First-principles data

| Formula | Space group | System | Theory | Volume [Å³ per atom] |
|---|---|---|---|---|
| Al₃Ni₅ | Cmmm, orthorhombic | +2% biaxial strain in the (100) plane | optB88-vdW | 12 |